Computed values

We ran optB88-vdW on the (11-20) surface of LaTaSi3 (space group P63/mmc) (12.4 Å film) and found that its work function φ is 4.55 eV.
When a film with its surfaces parallel to the (001) planes of LaRuIn4 (about 15 Å thick (on the ordered crystal's own axes), with Ga for the outermost In) is calculated with HSE06, the work function φ is 3.21 eV.
We ran PBEsol on the (010) surface of La3NTeSe (space group P21/m) (4.2 Å film) and found that its work function φ is 2.39 eV.
We ran r2SCAN on the (10-10) surface of BaCa3Pd (space group P63/mmc) (7.0 Å film) and found that its work function φ is 2.59 eV.
We ran r2SCAN on VAu3(110) (space group P4/nmm) (4.4 Å film) and found that its work function φ is 4.89 eV.
We ran PBEsol on Co2Cu5(100) (space group Immm) (4.9 Å film) and found that its work function φ is 4.53 eV.
We ran SOGGA on a film with its surfaces parallel to the (110) planes of barium vanadium sulfide (BaVS3) (about 11 Å thick, with O for the outermost S) and found that its work function φ is 3.08 eV.
When Hf2GaC(11-20) (space group R-3m) (6.5 Å film) is calculated with r2SCAN+SOC, the work function φ is 3.33 eV.